Simulation summary

r2SCAN meta-GGA run on Zr26Pd27Sn25 (R3) finished: formation energy = -0.8 eV per atom
r2SCAN meta-GGA run on Sr3Sn (Pnma) finished: formation energy = -0.5 eV per atom
r2SCAN meta-GGA run on CsGa4IrSb2 (P4/mmm, No. 123) finished: formation energy = -0.4 eV per atom
r2SCAN meta-GGA run on CsTa2WSi6N12 (P-62m) finished: formation energy = -1.2 eV per atom